Calculated properties

PBEsol on HSE06 geometries predicts that the model's 160 C atoms bonded to four C in the diamond in a stack of SiO2 on diamond(111) (remark: atoms' shifts narrowly missed their lab check; one small model of the interface) has a mean initial-state C 1s binding-energy shift (relative to the mean line inside the diamond) of -0.07 eV, a lowest initial-state C 1s binding-energy shift (relative to the mean line inside the diamond) of -0.47 eV and a highest initial-state C 1s binding-energy shift (relative to the mean line inside the diamond) of 0.15 eV.

vdW-DF2 predicts that Zr(NEtMe)4 adsorbed on bare Mo(110) (intact molecule, surface coverage 0.65 nm^-2) has a d<sub>min</sub>(N_ads-Mo_surf) of 2.42 Å.

DFT (LDA) gives perovskite-type SrTiO<sub>3</sub> ((110) film at +0.5% biaxial strain, space group Cc, pseudocubic axes a ≤ b, single domain at 0 K and fixed strain) (remark: the same calculation in r2SCAN+rVV10 missed its lab check; functionals disagree on how polar it is; seems to include a switch that may be irreversible; the cell is polar, so this may be a frozen ferroelectric's response; its symmetry isn't settled; omits the quantum motion that keeps real SrTiO3 non-polar) a large-signal out-of-plane permittivity over ±1 MV/cm of 244, an induced OOP polarization at 1 MV/cm (dielectrically stiffer sense) of 19.14 μC/cm² and an energy density ∫E dP on charging to 1 MV/cm in the stiffer of the two out-of-plane directions of 5.74 J/cm³.

ωB97X-D3(BJ) (ωB97X-V for some structures) predicts that an intermediate of the gas-phase ligand exchange Ni(tmeda)Cl2 + BH3 → NiH(tmeda)Cl + BH2Cl (triplet, with both the old and the new bonds; tmeda: tetramethylethylenediamine) has a relative entropy at 298 K and 1 bar (vs. separated reactants) of -150.8 J/(mol K).